| compound | symmetry | system | theory | remark | result |
|---|---|---|---|---|---|
| ScHfRhCo | F-43m | (110) surface, 4.5 Å film | r2SCAN+SOC | - | magnetic moment per atom 0.10 μ_B/atom |
| α-Co | P6<sub>3</sub>/mmc | substitutional Hf atom, 1 out of 36 | LDA | doubtful: it includes the strain energy of another functional's geometry | substitution energy -0.06 eV |